rhombohedral Cd₅Te₄Cl₂ (R3m, No. 160) was studied in r2SCAN+rVV10, where its mean atomic volume equals 33 Å³ per atom. monoclinic Sr(PF₆)F (P2₁/m, No. 11) was studied in r2SCAN meta-GGA, where its mean atomic volume equals 14 Å³ per atom. Within r2SCAN meta-GGA, rhombohedral RbTeO₃ (R3m, No. 160) is found to have a mean atomic volume of 15 Å³ per atom. Within r2SCAN+rVV10, tetragonal NaMg₂AgP (P4/nmm, No. 129) is found to have a mean atomic volume of 20 Å³ per atom.